Simulation summary

BeGeN2 (space group I-42d), N on Ge's site / r²SCAN with HSE06 band edges / no-phonon line energy for electron trapping by the defect in charge state +1 2.36 eV / relaxation energy E_rel (electron capture, initial charge +1) 2.39 eV / average phonon energy ⟨ħω⟩ for electron trapping at a defect of charge +1 47 meV / Huang–Rhys factor S (lower bound, electron capture, q = +1) 50.6 / configuration-coordinate crossing-point barrier for electron capture by the +1 charge state 0.00 eV
yttrium silver telluride YAgTe2 (space group #113), hydrogen interstitial (H_i) / r²SCAN+rVV10 with HSE06 band edges / zero-phonon line (ZPL) for hole capture at q = 0 0.77 eV / reorganisation energy λ for hole capture by a centre of charge 0 0.67 eV